PET-OMat-S+D3(BJ) (machine-learned potential) predicts that the (100) surface of KAuBr3 (C2/m) (5.4 Å film) has a surface energy of 0.23 J/m².

r2SCAN gives a (100) slab of MnPt$_{7}$Si$_{2}$ (I4/mmm, no. 139) (film thickness 7.9 Å) (remark: not the ground state) a surface energy of 1.93 J/m².

PBEsol gives a (11-20) slab of ordered Hg$_{0.25}$Zn$_{0.75}$S (P3m1, no. 156) (film thickness 7.7 Å) a surface energy of 0.36 J/m².

PBEsol predicts that a (100) slab of HLuOSe (P2$_{1}$/m, no. 11) (film thickness 5.1 Å) has a surface energy of 0.51 J/m².

LDA predicts that a (110) slab of antimony thiophosphate (SbPS$_{4}$) (C222$_{1}$, no. 20) (film thickness 5.4 Å) (remark: doubtful: it includes the strain energy of another functional's geometry) has a surface energy of 0.10 J/m².

LDA gives a (001) slab of Au$_{2}$Cu (I4/mmm, no. 139) (film thickness 5.7 Å) (remark: doubtful: it includes the strain energy of another functional's geometry) a surface energy of 1.17 J/m².

PBEsol gives a (100) slab of CoIr$_{2}$ (C2/m, no. 12) (film thickness 9.3 Å) a surface energy of 3.33 J/m².

HSE06 gives a (110) slab of BiGaSn (I4mm, no. 107) (film thickness 12.2 Å) (remark: doubtful: it includes the strain energy of another functional's geometry) a surface energy of 0.33 J/m².

EAM (force field) predicts that a (100) slab of Ag$_{5}$Pt$_{6}$ (C2/m, no. 12) (film thickness 22.1 Å) has a surface energy of 1.99 J/m².

HSE12s predicts that the (100) surface of SrIr2SnSb (P4/nmm) (6.6 Å film) (remark: doubtful: it includes the strain energy of another functional's geometry) has a surface energy of 1.00 J/m².

HISS+SOC gives the (10-11) surface of SrOs2O6 (P-31m) (6.8 Å film) (remark: doubtful: it includes the strain energy of another functional's geometry) a surface energy of 0.52 J/m².

LDA gives a (11-20) slab of AsGa$_{2}$In$_{2}$Sb$_{3}$ (P3m1, no. 156) (film thickness 8.8 Å) (remark: doubtful: it includes the strain energy of another functional's geometry) a surface energy of 0.42 J/m².

r2SCAN+SOC predicts that the (001) surface of NbMo2 (I4/mmm) (4.8 Å film) has a surface energy of 3.81 J/m².

MACE-MPA-0 (machine-learned potential) gives a (010) slab of In$_{2}$La$_{3}$ (Immm, no. 71) (film thickness 7.4 Å) a surface energy of 0.78 J/m².

PBEsol predicts that a (001) slab of MnV$_{10}$ (C2/m, no. 12) (film thickness 14.6 Å) has a surface energy of 3.01 J/m².

vdW-DF2 predicts that the (010) surface of MgCd5Te6 (Cm) (13.7 Å film) (remark: doubtful: it includes the strain energy of another functional's geometry) has a surface energy of 0.27 J/m².

PBEsol gives a (10-11) slab of Al$_{2}$ScSi$_{2}$ (P-3m1, no. 164) (film thickness 9.3 Å) a surface energy of 0.96 J/m².

PET-OMat-S+D3(BJ) (machine-learned potential) predicts that a (010) slab of Al$_{4}$As$_{3}$InSb$_{2}$ (Cm, no. 8) (film thickness 4.2 Å) has a surface energy of 0.67 J/m².

r2SCAN predicts that a (110) slab of Ag$_{2}$BaY (P4/mmm, no. 123) (film thickness 8.0 Å) has a surface energy of 0.68 J/m².

SevenNet-l3i5 (machine-learned potential) predicts that a (001) slab of C$_{4}$Ta$_{2}$Ti$_{3}$ (C2/m, no. 12) (film thickness 19.6 Å) has a surface energy of 2.13 J/m².

PET-MAD-S 1.6 (machine-learned potential) gives a (0001) slab of Pt$_{3}$Te$_{2}$ (R32, no. 155) (film thickness 10.6 Å) a surface energy of 0.88 J/m².

PBEsol predicts that a (010) slab of La$_{6}$PtZn$_{5}$ (Cmmm, no. 65) (film thickness 7.8 Å) has a surface energy of 0.95 J/m².

r2SCAN+D3(BJ) predicts that a (010) slab of CN$_{2}$Zr$_{8}$ (C2/m, no. 12) (film thickness 3.8 Å) has a surface energy of 2.22 J/m².

PBEsol predicts that a (110) slab of PdRh$_{5}$ (P4/mmm, no. 123) (film thickness 5.7 Å) has a surface energy of 2.61 J/m².